Computed values

We ran PBEsol+DMFT on Co3PdC [Pm-3m] and found that its maximum long-time d-shell magnetic moment in the paramagnetic phase is 0.784 μ_B, its maximum equal-time d-shell moment is 1.602 μ_B and its effective mass enhancement is 2.490. We ran LDA on tetragonal Ta4AlGa [I422, no. 97] and found that its density of states N(E) averaged over approximately EF ± 0.2 eV is 0.558 states/eV per atom. We ran MACE-MPA-0 (machine-learned potential) on hexagonal Ti4AlO2S [P-6m2, no. 187] (remark: doubtful: it relaxed to a cell whose proportions differ from the given one's by over 8%) and found that its G_VRH is 67.84 GPa, its isotropic Young's modulus in the Voigt–Reuss–Hill (VRH) scheme is 177.6 GPa, its single-crystal elastic constant C11 is 216.1 GPa, its single-crystal elastic constant C12 is 101.7 GPa, its single-crystal elastic constant C13 is 131.2 GPa and its single-crystal elastic constant C33 is 246.4 GPa. We ran PBEsol on Sr2SeF2 [I4/mmm] and found that its ε(0) is 12.5.